DFT results

heavily titanium-doped GaN (P63mc, 6.25% of the gallium replaced, 2.7×10²¹ dopant atoms/cm³), neutral dopants repeated periodically, r2SCAN lattice constants of the undoped host, site symmetry m (C_s), SOC neglected | TASK on r2SCAN geometries (remark: not checked against measurements; another form is close in energy, and other methods may prefer it; dopant states pin the Fermi level, so the carrier count is an estimate) | mean energy of the third-lowest majority-spin Ti d level in the conduction band (above the valence band edge): 5.15 eV | bottom of the third-lowest majority-spin Ti d level in the conduction band (above the valence band edge): 4.61 eV | top of the third-lowest majority-spin Ti d level in the conduction band (above the valence band edge): 5.66 eV | filling of the third-lowest majority-spin Ti d level in the conduction band: 0.0 % | share on Ti of the third-lowest majority-spin Ti d level in the conduction band: 62 %